SrGa2O(BO3)2 in Cm, no. 8 by r²SCAN -> formation energy from the elements -2.51 eV per atom
BaCaGe in Pnma by r²SCAN -> calculated density 4.15 g/cc, energy relative to the most stable decomposition products -37 meV per atom, E_coh 3.38 eV per atom
NaScTiO4 in Pmc21, start: r²SCAN by G₀W₀@r2SCAN -> smallest vertical quasi-particle gap at the G₀W₀ level with an r²SCAN reference 4.73 eV, energy difference between the lowest direct and fundamental quasiparticle gaps (G₀W₀, r²SCAN starting point) 0.02 eV
Ba5Si2N6 in P212121, no. 19 by r²SCAN -> net spin moment 0.00 Bohr magnetons per atom
NbPd2 in Immm, no. 71 by r²SCAN -> volume 15.6 A^3/atom
LuRh3C in Pm-3m, no. 221 by r²SCAN -> volume 14.0 A^3/atom
ThZnAsN in P4/nmm, no. 129, no spin by r²SCAN -> calculated density 8.47 g/cc, E_coh 5.09 eV per atom
LuVO3 in Pnma, no. 62 by r2SCANh -> calculated density 8.37 g/cc, energy relative to the most stable decomposition products -25 meV per atom
Bi3Te2Se in P-3m1, (0001) surface by r2SCAN+rVV10 -> vacuum work function 4.53 eV
CuAl3As2Se2 in P-4m2, (001) surface by band alignment (HSE06, as a correction to r2SCAN+rVV10) -> minimum band offset relative to CdTe (HSE06) -0.28 eV, hole barrier height Φ_h from CdTe (HSE06, most stable facet) -0.28 eV, conduction-band discontinuity with respect to CdTe (HSE06 hybrid functional, lowest-energy surface) 0.73 eV
ZnCrO4 in Cmcm by r²SCAN -> compression modulus 80 GPa
Ag2Al2TeSe3 in C2, no. 5 by G0W0 with spin-orbit coupling -> computed band gap 2.43 eV
Ag2MgSnSe4 in I-42m, no. 121 by DD-r2SCANH with spin-orbit coupling -> computed band gap 1.12 eV
GdFe4B in P6/mmm, (11-23) surface by r²SCAN -> surface energy γ 2.29 J m⁻²
Hg2GeS4 in I-42m, no. 121 by HSE -> computed band gap 2.03 eV
Ba2La2O5 in Pnma, no. 62 by r²SCAN -> calculated density 5.63 g/cc, energy relative to the most stable decomposition products 70 meV per atom, E_coh 6.12 eV per atom
CrB-type nickel monoboride (111) by RPBE -> E_ads(S) from RPBE -1.02 eV
K2InBi2 in C2/m, no. 12 by r2SCAN+rVV10 -> volume 36.3 A^3/atom
NbS2Br2 in C2/m by r2SCAN+rVV10 -> volume 24.4 A^3/atom
Ba6Ag5 in Immm, no. 71 by r²SCAN -> computed band gap 0.00 eV
Zn8CrTi7N16 in P1, no. 1 by r²SCAN (remark: the magnetic order is undecided) -> maximum local magnetic moment 1.54 μ_B, saturation magnetic polarisation J_s 0.06 T, E(lowest non-FM order) − E(FM) 0.0 meV per magnetic atom
TlSc4Se3 in P63/mmc, no. 194 by r²SCAN -> A({0001})/A_total from the Wulff construction 2.3 %
Pd3Ag4 (110) in Immm, no. 71 by RPBE (remark: on (110), next to Pd) -> RPBE energy barrier for dissociative chemisorption of H2(g) 0.12 eV, transition-state energy E_TS for dissociative adsorption of H2 with the RPBE functional 0.12 eV, E_ads(dissociated H2, adjacent fragments, RPBE) -0.48 eV
monoclinic wolframite-type copper tungstate in P2/c, no. 13 by r²SCAN -> G-modulus 60 GPa, E-modulus 158 GPa